Computed values

Sc2Ti2N3(31-1) surface in C2/m by the study of adsorption in HSE06 (starting from r²SCAN's structures) => adsorption energy of O by HSE06 -2.835 eV
W2Ni3Si in P63/mmc, (11-20) surface by the study of adsorption in HSE06 (starting from r²SCAN's structures) => adsorption energy of O by HSE06 -1.449 eV